Computed values

crystal & space group & case & method & remark & result \\
\hline
Pb4 Sr1 & I4/mmm, #139 & - & DFT (r2SCAN) & - & N(E) within ~0.2 eV of E$_{F}$ 0.338 states/eV per atom \\
In1 La1 Sn1 Sr1 & F$\bar{4}$3m, #216 & - & BEEF-vdW & - & N(E) within ~0.2 eV of E$_{F}$ 0.729 states/eV per atom; mean magnitude of the group velocity on the Fermi surface 5.314 10⁵ m/s; Hill-averaged shear modulus G$_{H}$ 15.47 GPa; E$_{VRH}$ 40.64 GPa; single-crystal elastic constant C11 44.33 GPa; single-crystal elastic constant C12 32.38 GPa \\
1T-TaTe2 & P-3m1 & - & r²SCAN+SOC & - & N(E) within ~0.2 eV of E$_{F}$ 0.635 states/eV per atom \\
Au1 Bi1 Ca1 & P6$_{3}$mc, #186 & - & DFT (r2SCAN) & - & N(E) within ~0.2 eV of E$_{F}$ 0.103 states/eV per atom \\
Cu2 Mo1 & I4/mmm, #139 & - & BEEF-vdW & - & N(E) within ~0.2 eV of E$_{F}$ 0.657 states/eV per atom; mean magnitude of the group velocity on the Fermi surface 5.104 10⁵ m/s; Hill-averaged shear modulus G$_{H}$ 59.60 GPa; E$_{VRH}$ 159.4 GPa; single-crystal elastic constant C11 257.4 GPa; single-crystal elastic constant C12 110.9 GPa \\
WC-type TaC & - & +1.12% shear strain between [11-20] and [1-100] & WC & - & N(E) within ~0.2 eV of E$_{F}$ 0.830 states/eV per atom; mean magnitude of the group velocity on the Fermi surface 3.666 10⁵ m/s \\
Cd5 S3 Se2 & Immm, #71 & - & DFT-PBEsol & - & N(E) within ~0.2 eV of E$_{F}$ 0.199 states/eV per atom \\
Ca2 Ni1 P1 & Amm2, #38 & - & LAK & - & N(E) within ~0.2 eV of E$_{F}$ 0.601 states/eV per atom; mean magnitude of the group velocity on the Fermi surface 2.726 10⁵ m/s \\
Pd4CuGaP & P4/mmm & - & DFT (r2SCAN) & - & N(E) within ~0.2 eV of E$_{F}$ 0.434 states/eV per atom \\
Cu2 La1 Sc1 & P4/mmm, #123 & - & DFT (LDA) & - & N(E) within ~0.2 eV of E$_{F}$ 0.898 states/eV per atom; mean magnitude of the group velocity on the Fermi surface 3.849 10⁵ m/s \\
MnP-type PtGe & Pnma, #62 & +3% biaxial strain in the (001) plane & DFT (r2SCAN) & - & N(E) within ~0.2 eV of E$_{F}$ 0.232 states/eV per atom; strain energy E$_{s}$ 19.92 meV per atom; half-trace of the in-plane stress tensor (compression negative) 6.206 GPa \\
Ir1 Mg4 Rh1 Sn2 & P$\bar{6}$m2, #187 & - & rVV10 & - & N(E) within ~0.2 eV of E$_{F}$ 0.442 states/eV per atom \\
As1 Pt5 Zr1 & P4/mmm, #123 & - & hybrid DFT (HSE06) & - & N(E) within ~0.2 eV of E$_{F}$ 0.261 states/eV per atom \\
La1 Ni1 Si2 & R$\bar{3}$m, #166 & - & hybrid DFT (HSE06) & - & N(E) within ~0.2 eV of E$_{F}$ 0.306 states/eV per atom; mean magnitude of the group velocity on the Fermi surface 6.841 10⁵ m/s \\
Ir5 Rh1 Si4 & C2/m, #12 & - & optB88-vdW & - & N(E) within ~0.2 eV of E$_{F}$ 0.225 states/eV per atom \\
Au2 In1 Pd1 & I4/mmm, #139 & - & optB88-vdW & - & N(E) within ~0.2 eV of E$_{F}$ 0.356 states/eV per atom; mean magnitude of the group velocity on the Fermi surface 10.01 10⁵ m/s \\
Lu1 Pt1 & Cmcm, #63 & - & DFT (r2SCAN) & - & N(E) within ~0.2 eV of E$_{F}$ 0.600 states/eV per atom; mean magnitude of the group velocity on the Fermi surface 5.297 10⁵ m/s; orientationally averaged unscreened plasma frequency 5.212 eV; (ρλ)_avg over directions 11.70 10⁻¹⁶ Ω m² \\
Y2Si3Al3 & Pmmm & - & HSE12s & doubtful: the k-mesh, or the interpolation on it, may be too coarse & N(E) within ~0.2 eV of E$_{F}$ 0.419 states/eV per atom \\
Br4 Cl1 I1 Zr2 & Pm, #6 & - & rev-vdW-DF2 & - & N(E) within ~0.2 eV of E$_{F}$ 0.423 states/eV per atom \\
FeCo2Ga & Fm-3m & - & SCAN+rVV10 & - & N(E) within ~0.2 eV of E$_{F}$ 0.320 states/eV per atom; mean magnitude of the group velocity on the Fermi surface 5.614 10⁵ m/s; spin polarization near the Fermi level 21.18 %; maximum atom-resolved spin moment 2.878 μB \\
La2 Mg1 Y1 & P4mm, #99 & - & PBEsol+U & - & N(E) within ~0.2 eV of E$_{F}$ 1.242 states/eV per atom; mean magnitude of the group velocity on the Fermi surface 2.889 10⁵ m/s \\
Al1 Sc1 Si1 & I4/mmm, #139 & on the lattice of ScAlGe & rVV10 & - & N(E) within ~0.2 eV of E$_{F}$ 0.451 states/eV per atom \\
MgY2Zn & Fm-3m & - & MS0 & - & N(E) within ~0.2 eV of E$_{F}$ 0.995 states/eV per atom; mean magnitude of the group velocity on the Fermi surface 2.898 10⁵ m/s \\
Hg1 Mn3 Te4 & Pm, #6 & - & DFT (LDA) & not the ground state & N(E) within ~0.2 eV of E$_{F}$ 0.429 states/eV per atom; spin polarization near the Fermi level -51.39 %; maximum atom-resolved spin moment 4.225 μB \\